DFT results

## O–Sn_Si–O hop of Si at Si(001)/SiO2 (model A, site 8, Sn at the Si⁴⁺ position, θ(Si–O–Si) = 134°, 125°) at strain ε = +0.7%
PET-MAD (a learned potential) results
formation energy relative to the atom in crystalline Si: 2.56 eV
energy change in the hop: -2.73 eV

## carbon diffusing across Si³⁺–O–Si⁴⁺ bridge 1 (∠Si–O–Si = 115°) in amorphous SiO2 containing an oxygen vacancy and strained by +0.2%
PET-MAD (a learned potential) results
energy change in the hop: -0.165 eV
migration barrier: 0.718 eV